First-principles data

reaction of Si(NHSiH3)(NH2)2-NHSiH3 (Si3N4 cluster model) with two HF in water to break the Si–N bond, associative mechanism, 3 additional explicit waters, preformed etchant complex at 1 mol/L by ωB97M-V/C-PCM//B3LYP-D4 (remark: this method missed its lab check) → G(product complex) − G(separated reactants) at 25 °C -124.8 kJ mol⁻¹
the aqueous cleavage of the Si-O bond of Si(OH)3-OH by H3PO4, 2 further explicit waters, etchant at 1 mol/L, associative path by r2SCAN-D4/SMD//B3LYP-D4 (remark: this method missed its lab check) → G(product complex) − G(separated reactants) at 25 °C 1.7 kJ mol⁻¹
the aqueous cleavage of the Si-O bond of Si(CH3)(OH)2-OH (a cluster model of a low-k organosilicate) by HF with H3O⁺, 3 further explicit waters, etchant at 1 mol/L, its parts already together, associative path by DLPNO-CCSD(T)/CBS//B3LYP-D4 plus ωB97M-V/SMD solvation (remark: this method missed its lab check) → G(product complex) − G(separated reactants) at 25 °C -14.7 kJ mol⁻¹
H3O⁺-assisted hydrolysis of Si(CH3)3–OH (a cluster mimicking low-k organosilica) at the Si–O bond in water, 3 additional explicit water molecules, 1 M etchant, direct pathway without adduct formation by DLPNO-CCSD(T)/CBS//B3LYP-D4 plus ωB97M-V/SMD solvation (remark: this method missed its lab check; a structure keeps a stray imaginary mode; probably too high, as the hydronium must stay beside the bond) → G(product complex) − G(separated reactants) at 25 °C 29.1 kJ mol⁻¹
aqueous cleavage of the Si-Si bond of SiH3-SiH3 (a cluster model of silicon) by water, model with 6 extra explicit waters, reacting associatively in pure water by ωB97M-V/C-PCM//B3LYP-D4 (remark: this method missed its lab check) → G(product complex) − G(separated reactants) at 25 °C -56.7 kJ mol⁻¹
reaction of SiF3-OPO(OH)2 (phosphosilicate glass model cluster) with HF in water to break the Si–O bond, associative pathway, 3 additional explicit waters, etchant concentration 1 mol/L by r2SCAN-D4/SMD//B3LYP-D4 (remark: this method missed its lab check) → G(product complex) − G(separated reactants) at 25 °C -51.3 kJ mol⁻¹
splitting of the silicon model compound Si(SiH3)F2-SiH3 at the Si-Si bond by HF in water, associative pathway, 3 additional explicit waters, etchant concentration 1 mol/L by ωB97M-V/C-PCM//B3LYP-D4 (remark: this method missed its lab check) → G(product complex) − G(separated reactants) at 25 °C -93.9 kJ mol⁻¹
HF attack on a Si(OH)2F-OSi(OH)3 cluster representing SiO2 with Si–O bond rupture in aqueous medium, associative pathway, 2 additional explicit waters, etchant concentration 1 mol/L by LC-ωPBE-D3(BJ)/SMD//B3LYP-D4 (remark: this method missed its lab check) → G(product complex) − G(separated reactants) at 25 °C 18.9 kJ mol⁻¹
HF2⁻-induced Si–Si cleavage of Si(SiH3)F2-SiH3 in water (cluster model for Si), associative pathway, 6 additional explicit waters, etchant concentration 1 mol/L by LC-ωPBE-D3(BJ)/SMD//B3LYP-D4 (remark: this method missed its lab check) → G(product complex) − G(separated reactants) at 25 °C -117.8 kJ mol⁻¹
OH⁻-induced Si–Si cleavage of SiF3-SiH2SiH3 in water (cluster model for Si), associative pathway, 3 additional explicit waters, etchant concentration 1 mol/L by PBE0-D3(BJ)/SMD//B3LYP-D4 (remark: this method missed its lab check) → G(product complex) − G(separated reactants) at 25 °C -150.3 kJ mol⁻¹
Ge–Ge bond scission in the Ge model cluster Ge(GeH3)(OH)2–GeH3 by F⁻(aq), 1 further explicit water, etchant at 1 mol/L, associative path by LC-ωPBE-D3(BJ)/SMD//B3LYP-D4 (remark: this method missed its lab check; with so few waters the separated reactants lie too high, so the etchant seems too reactive) → G(product complex) − G(separated reactants) at 25 °C -0.8 kJ mol⁻¹
the aqueous cleavage of the Si-O bond of SiF3-OH by H3PO4 with H3O⁺, 3 further explicit waters, etchant at 1 mol/L, its parts already together, associative path by PBE0-D3(BJ)/SMD//B3LYP-D4 (remark: this method missed its lab check) → G(product complex) − G(separated reactants) at 25 °C 34.0 kJ mol⁻¹